DFT results

Compound; Space group; Case; Method; Remark; Quadrupole coupling eQVzz/h of ⁶⁹Ga [MHz]; Net spin on the atom (in its Voronoi cell) [electrons]
beta-gallia; C2/m; H_i-N_O associate, charge +1, spin 1/2, on the O site with 3 Ga at a mean 1.87 Å, about C1 symmetry, nucleus: Ga with 4 O at 1.81 to 1.88 Å, 3.4 Å from the atom with the most spin; r2SCAN on HSE06 geometries; this charge is never the stable one; -23.3; -0.001
wurtzite GaN; P63mc; Ga on N's site, charge +1, spin 3/2, about C3v symmetry, nucleus: Ga with 4 N at 1.92 to 1.96 Å, 4.94 Å from the atom with the most spin, mean of 3 alike; DD-PBE0 on HSE06 geometries; -; -10.7; 0.008
indium gallium zinc oxide (InGaZnO4); P2/m; S_O, Ga and Zn ordered in rows, charge +3, spin 1/2, on the O site with 3 In and 1 Zn at a mean 2.12 Å, about C1 symmetry, nucleus: Ga with 5 O at 1.86 to 2.15 Å, 4.13 Å from the atom with the most spin; PBEsol on HSE06 geometries; this charge is never the stable one; 7.94; 0.000